First-principles data

rVV10 gives Ti2MnTe6 (#164) a density of electronic states g(E) within roughly 0.4 eV on either side of the Fermi level of 0.611 states/eV per atom, a spin polarization around the Fermi energy of -5.74 % and a maximum atom-resolved spin moment of 2.997 Bohr magnetons.

GGA-PBEsol predicts that the point defect Ga_Nb in NbAu2 (#191) (substituted fraction x = 1/9) has a density of electronic states g(E) within roughly 0.4 eV on either side of the Fermi level of 0.447 states/eV per atom.

rMS-RPBEl gives the point defect W_V in trivanadium tetrasulfide (#176) (substituted fraction x = 1/12) a density of electronic states g(E) within roughly 0.4 eV on either side of the Fermi level of 0.448 states/eV per atom.

GGA-PBEsol gives the neutral point defect Cr_V in V2Cr3 (#139) (25 atoms per supercell) a density of electronic states g(E) within roughly 0.4 eV on either side of the Fermi level of 0.678 states/eV per atom.